EtCOOH adsorbed on bare TiN(100), molecularly adsorbed at 0.86 per nm² by r²SCAN+rVV10 (remark: at best metastable, as a reacted form is lower in r2SCAN+rVV10) => shortest bond from adsorbate O to surface Ti 2.17 Å, shortest hydrogen bond (O-H···N, from the adsorbate's H to the acceptor) 1.57 Å, largest change in O-H bond length on adsorption 0.086 Å, largest change in C-O bond length on adsorption -0.048 Å